* UTcNi2 [P4/mmm]: DFT-r2SCAN 6d-projected local density of states at the Fermi level per eV per uranium atom 0.25, 5f-projected local density of states at the Fermi level per eV per uranium atom 0.93, 4d-projected local density of states at the Fermi level per eV per technetium atom 0.71, 3d-projected local density of states at the Fermi level per eV per nickel atom 0.71
* BaSrNi [P2₁/m]: r2SCAN+rVV10 5d-projected local density of states at the Fermi level per eV per barium atom 0.57, 4d-projected local density of states at the Fermi level per eV per strontium atom 0.44, 3d-projected local density of states at the Fermi level per eV per nickel atom 0.52
* Th₂CuC₂ [I4/mmm]: DFT-r2SCAN 6d-projected local density of states at the Fermi level per eV per thorium atom 0.47, 5f-projected local density of states at the Fermi level per eV per thorium atom 0.26, 3d-projected local density of states at the Fermi level per eV per copper atom 0.10, 2p-projected local density of states at the Fermi level per eV per carbon atom 0.23
* La₃Ni₄Ge₄ [Immm]: DFT-r2SCAN 5d-projected local density of states at the Fermi level per eV per lanthanum atom 0.78, 4f-projected local density of states at the Fermi level per eV per lanthanum atom 0.082, 3d-projected local density of states at the Fermi level per eV per nickel atom 0.75, 4s-projected local density of states at the Fermi level per eV per germanium atom 0.021, 4p-projected local density of states at the Fermi level per eV per germanium atom 0.53
* Ba2Pd7 [R-3m]: DFT-r2SCAN 5d-projected local density of states at the Fermi level per eV per barium atom 0.16, 4d-projected local density of states at the Fermi level per eV per palladium atom 0.80
* CaCoGe₃ [I4mm]: DFT-r2SCAN 3d-projected local density of states at the Fermi level per eV per calcium atom 0.17, 3d-projected local density of states at the Fermi level per eV per cobalt atom 0.71, 4s-projected local density of states at the Fermi level per eV per germanium atom 0.048, 4p-projected local density of states at the Fermi level per eV per germanium atom 0.23
* Ca₂LaPt₃ [Cmmm]: DFT-r2SCAN 3d-projected local density of states at the Fermi level per eV per calcium atom 0.23, 5d-projected local density of states at the Fermi level per eV per lanthanum atom 0.58, 4f-projected local density of states at the Fermi level per eV per lanthanum atom 0.042, 5d-projected local density of states at the Fermi level per eV per platinum atom 0.11
* Y₂Co₃Al₉ [Cmcm]: DFT-r2SCAN 4d-projected local density of states at the Fermi level per eV per yttrium atom 0.62, 3d-projected local density of states at the Fermi level per eV per cobalt atom 0.71, 3p-projected local density of states at the Fermi level per eV per aluminum atom 0.21
* TaNb₄Si₃ [I4/mcm]: DFT-r2SCAN 5d-projected local density of states at the Fermi level per eV per tantalum atom 0.39, 4d-projected local density of states at the Fermi level per eV per niobium atom 0.61, 3p-projected local density of states at the Fermi level per eV per silicon atom 0.11
* HfTiMn [Imma]: DFT-r2SCAN 5d-projected local density of states at the Fermi level per eV per hafnium atom 0.59, 3d-projected local density of states at the Fermi level per eV per titanium atom 1.18, 3d-projected local density of states at the Fermi level per eV per manganese atom 0.90
* Co₂GeSi [P2₁]: DFT-r2SCAN 3d-projected local density of states at the Fermi level per eV per cobalt atom 0.32, 4s-projected local density of states at the Fermi level per eV per germanium atom 0.008, 4p-projected local density of states at the Fermi level per eV per germanium atom 0.041, 3p-projected local density of states at the Fermi level per eV per silicon atom 0.040
* TiMnCoGa [Pmmm]: DFT-r2SCAN 3d-projected local density of states at the Fermi level per eV per titanium atom 0.30, 3d-projected local density of states at the Fermi level per eV per manganese atom 0.42, 3d-projected local density of states at the Fermi level per eV per cobalt atom 0.17, 4s-projected local density of states at the Fermi level per eV per gallium atom 0.005, 4p-projected local density of states at the Fermi level per eV per gallium atom 0.070
* SmPt2Ge2 [P4/nmm]: DFT-r2SCAN 5d-projected local density of states at the Fermi level per eV per samarium atom 0.73, 5d-projected local density of states at the Fermi level per eV per platinum atom 0.36, 4s-projected local density of states at the Fermi level per eV per germanium atom 0.075, 4p-projected local density of states at the Fermi level per eV per germanium atom 0.34
* Nb₂WRh [P4/mmm]: DFT-r2SCAN 4d-projected local density of states at the Fermi level per eV per niobium atom 0.86, 5d-projected local density of states at the Fermi level per eV per tungsten atom 0.31, 4d-projected local density of states at the Fermi level per eV per rhodium atom 0.79
* Gd₂Bi₂O₇ [Fd-3m]: DFT-r2SCAN 5d-projected local density of states at the Fermi level per eV per gadolinium atom 0.074, 4f-projected local density of states at the Fermi level per eV per gadolinium atom 0.040, 6s-projected local density of states at the Fermi level per eV per bismuth atom 0.72, 6p-projected local density of states at the Fermi level per eV per bismuth atom 0.030, 2p-projected local density of states at the Fermi level per eV per oxygen atom 0.50
* Sc₂Pt₅Zn [Pbam]: DFT-r2SCAN 3d-projected local density of states at the Fermi level per eV per scandium atom 0.060, 5d-projected local density of states at the Fermi level per eV per platinum atom 0.036, 3d-projected local density of states at the Fermi level per eV per zinc atom 0.003